Calculated properties

Sr4PbTe3Se2 (Cm) by r²SCAN+rVV10 (remark: doubtful: it includes the strain energy of another functional's geometry) → formation energy from the elements -1.83 eV atom⁻¹
MgRh$_{5}$ (R32, no. 155) by HISS → electronic DOS in a window of about ±0.2 eV centered on the Fermi energy 0.837 states/eV per atom
ZrIr$_{7}$ (Fm-3m, no. 225) by PBEsol → formation energy from the elements -0.35 eV atom⁻¹
Cu$_{2}$Te$_{2}$S (C2/m, no. 12) by vdW-DF-cx → volume per atom 22.5 A^3/atom